Within PET-OMat-S (machine-learned potential), Pt4Ni3Ga (space group I4/mmm) is found to have a volume of 13.7 Å³ per atom.
monoclinic Ni3CuPt3Co (space group C2) was studied in EAM (force field), where its volume equals 12.1 Å³ per atom.
Within PBEsol, LaCmCl6 (space group P-6) is found to have a volume of 24.8 Å³ per atom.
Within PBEsol, tetragonal Al3Mn4Ta (space group P4/mmm) is found to have a volume of 12.8 Å³ per atom.
Within BEEF-vdW, tetragonal AgSrO2 (space group P4/mmm) is found to have a volume of 15.7 Å³ per atom.
La2PSe (space group C2/c) was studied in r2SCAN, where its volume equals 28.2 Å³ per atom.
Within PBEsol, cubic Co2LiSi (space group Fm-3m) is found to have a volume of 9.9 Å³ per atom.
Ir2InGa (space group P4/mmm) was studied in MACE-MPA-0 (machine-learned potential), where its volume equals 15.6 Å³ per atom.
monoclinic SnTi2Ca2O8 (space group C2/m) was studied in SevenNet-0 (machine-learned potential), where its volume equals 13.2 Å³ per atom.
Ti4Al3 (space group Cmmm) was studied in HSE06, where its volume equals 16.1 Å³ per atom.
Within r2SCAN, tetragonal Sn2MoNb5 (space group P-4m2) is found to have a volume of 18.2 Å³ per atom.
Within r²SCAN+D3(BJ), orthorhombic Pt4VTa3 (space group Fmm2) is found to have a volume of 15.6 Å³ per atom.
triclinic GaFrSSe (space group P-1) was studied in PBEsol, where its volume equals 32.6 Å³ per atom.
Within r²SCAN+D3(BJ), Bi3Te4 (space group R-3m) is found to have a volume of 34.5 Å³ per atom.
Within r²SCAN+D3(BJ)-ATM, monoclinic TaLaN2O (space group P2_1/m) is found to have a volume of 17.4 Å³ per atom.
hexagonal Cu2Ti (space group P6/mmm) was studied in r²SCAN+D3(BJ)-ATM, where its volume equals 12.8 Å³ per atom.
orthorhombic GaZn2Hf2 (space group Cmmm) was studied in PBEsol, where its volume equals 16.7 Å³ per atom.
Within SevenNet-l3i5 (machine-learned potential), tetragonal Al4CoRu3 (space group I4/mmm) is found to have a volume of 13.2 Å³ per atom.
Within PBEsol, Au2Sn3 (space group R-3c) is found to have a volume of 24.5 Å³ per atom.
Within LDA, monoclinic ordered Cd0.75Zn0.25Te (space group Cm) is found to have a volume of 31.9 Å³ per atom.
YScPd2 (space group P4/mmm) was studied in PBEsol, where its volume equals 19.0 Å³ per atom.
Within r2SCAN, monoclinic Zn13Ni (space group C2/m) is found to have a volume of 13.8 Å³ per atom.
Ir7NiSn3Ge (space group Cm) was studied in PBEsol, where its volume equals 15.3 Å³ per atom.
Mg2Hg4S2TeSe3 (space group P1) was studied in PET-OMat-S+D3(BJ) (machine-learned potential), where its volume equals 27.9 Å³ per atom.